Compound & Space group & System & measured & Theory & Remark & Result \\
\hline
rhombohedral YCrO3 & No. 167 & (0001) in-plane biaxial strain of -1% & unstrained YCrO3 (orthorhombic perovskite, Pnma): ordered moment 3 μB (for Cr, neutron diffraction) & LDA & - & highest spin magnetic moment among all atomic sites 2.450 Bohr magnetons \\
orthorhombic ScPtZn & No. 63 & - & - & r²SCAN+rVV10 & - & V/N 17 A^3/atom \\
monoclinic NaSc2CuO4 & No. 12 & - & - & PBE & - & formation energy -2.5 eV atom⁻¹ \\
trigonal VSe2 & No. 164 & - & - & PBE+D3(BJ) & not the ground state; doubtful & magnetic moment 0.2 μB/atom \\
trigonal PbMgSSe & No. 156 & - & - & PET-MAD-S 1.6 (machine-learned potential) & without LO-TO splitting & highest Γ-point phonon frequency 326 cm⁻¹ \\
monoclinic MgZn2O3 & No. 10 & - & - & PBE & - & V/N 10 A^3/atom \\
rhombohedral Al3Ni2 & No. 166 & (11-20) in-plane biaxial strain of +2% & - & EAM (force field) & - & V/N 15 A^3/atom \\
Re2S3Te & P3m1 & - & - & PBE+D3(BJ) & - & crystal density 8.856 g/cm³; nearest-neighbor distance averaged over all atoms 2.445 Å; lattice parameter a 3.227 Å; lattice parameter c 12.40 Å; Re-site bond distance averaged over the first neighbor shell 2.380 Å \\